DFT results

Crystal; Space group; Functional; Remark; Energy of mixing from Hf3Ir5 and Ta3Ir5 in the Pbam structure [meV/atom]
Ir₁₀Ta₃Hf₃; P2/m; LAK; doubtful: it includes the strain energy of another functional's geometry; -4.069